DFT results

orthorhombic VCoNi2(1 1 0) (Cmcm, #63) | r2SCAN | work function 4.78 eV
orthorhombic MgCuGa2(1 1 2) (Cmcm, #63) | r2SCAN | surface energy 0.95 J/m2